crystal	symmetry	theory	states at the Fermi level [per eV per atom]
CoCrFe14	Cmmm, No. 65	r²SCAN	0.50
Nb2Ru2Zn	Cmcm, No. 63	r²SCAN	0.64
MnPt3Al	C2/c	r²SCAN	0.33
Ge2Pt2Sr	P4/nmm, No. 129	r²SCAN	0.42
Lu2OsPd	P4/mmm, No. 123	r²SCAN	0.26
PdS4Se2V2	C2/m, No. 12	r²SCAN+rVV10	0.20
In9SnTe6	I4/m, No. 87	r²SCAN+rVV10	0.28
CuGaTi2	P4/mmm, No. 123	r²SCAN	0.51
Co2GaZn	P4/mmm, No. 123	r²SCAN	0.52
SbTi2V	Ama2, No. 40	r²SCAN	1.02
BaCa4Pd2	Ima2, No. 46	r²SCAN	0.66
Nb3S5	P1, No. 1	r²SCAN	0.086
Au3CaZn2	Cmcm, No. 63	r²SCAN	0.31
Y2Co12P7	P-6	r²SCAN	0.33
ZrTe5	Cmcm	r²SCAN+rVV10	0.025
AsLa8S4Se3	R-3m, No. 166	r²SCAN+rVV10	0.49
MnNbSe4Ti	P1, No. 1	r²SCAN	0.13
Au3CaGa	Pa-3, No. 205	r²SCAN	0.32
Cu2MnZn	Fm-3m, No. 225	r²SCAN	0.40
full-Heusler HfNi2Sn	Fm-3m, No. 225	r²SCAN	0.47
Ce2Si6Th	P6/mmm, No. 191	r²SCAN	0.66
CNSn2Zr4	P-3m1, No. 164	r²SCAN	0.35
As2CoSc6	P-62m, No. 189	r²SCAN	0.54
Fe2Mn7Zr3	R-3m, No. 166	r²SCAN	0.80